Simulation summary

α-cristobalite SiO2(101) with 4.9 ≡Si-OH per nm² (one OH per surface Si bearing it), etch step (*O)3Si(OH) + HF(g) → (*O)2SiF(OH) + *OH (HF breaking the Si-O back bond), 1.63 nm² cell by ωB97M-V//r2SCAN+rVV10 with a CCSD(T) cluster correction (remark: not checked against measurements) -> reactant adsorption energy before reaction (negative means binding) -0.62 eV, reaction energy with the separated reactants as the zero of energy 0.19 eV
stepped silicon (001)-(2×1) surface, rebonded SB edge structure, all other surface sites capped by H, reaction SiH3CH3(g) → SiH3* + CH3* (dissociative adsorption) at two neighbouring rebonded atoms at a step's foot (bare Si and bare Si), 4.73 nm² cell by r2SCAN+rVV10 (remark: not checked against measurements) -> reactant adsorption energy (negative if bound) -0.30 eV, reaction energy with the separated reactants as the zero of energy, to the product -2.50 eV